Computed values

Compound & Theory & Remark & Result \\
\hline
a-GeSiTeSe (atomic ratio Ge:Si:Te:Se = 11:6:55:28) & r2SCAN with HSE06's shift & a learned potential made the glass; this method failed a lab check: Tauc gap, between like materials & computed Tauc gap 0.738 eV \\
a-SbTeSe (atomic ratio Sb:Te:Se = 5:56:39) & r2SCAN with HSE06's shift & a learned potential made the glass & n at 1550 nm 4.376 \\
amorphous Sb45Ge16Se21S18 & r2SCAN+rVV10 & a learned potential made the glass & density ρ 5.095 g/cm^3; elastic modulus 27.7 GPa; mean coordination 2.84; mean nearest-neighbour bond distance 2.628 Å; per-atom formation energy -0.0709 eV/atom \\
amorphous Sb38Te62 & r2SCAN+rVV10 & a learned potential made the glass & density ρ 5.920 g/cm^3; elastic modulus 21.8 GPa; mean coordination 2.63; mean nearest-neighbour bond distance 2.904 Å; per-atom formation energy 0.00246 eV/atom \\
amorphous Si76Zr24 oxynitride with 25% N & r2SCAN with HSE06's shift & a learned potential made the glass & computed Tauc gap 4.25 eV; n at 633 nm 1.789 \\
a-Si–K–P–O (22.6 at.% Si, 11.5 at.% K, 4.2 at.% P and 61.6 at.% O) & DFT-r2SCAN & a learned potential made the glass & ε(0) 5.29 \\
amorphous Ge16Sb9Se50Te25 & DFT-r2SCAN & a learned potential made the glass & ε(0) 13.5 \\
a-Ta–Bi–Te–O (16.7 at.% Ta, 9.6 at.% Bi, 5.8 at.% Te and 67.8 at.% O) & r2SCAN+rVV10 & a learned potential made the glass & density ρ 7.515 g/cm^3; elastic modulus 63.7 GPa; cation coordination number (mean) 5.45; mean nearest-neighbour bond distance 2.087 Å; per-atom formation energy -2.29 eV/atom \\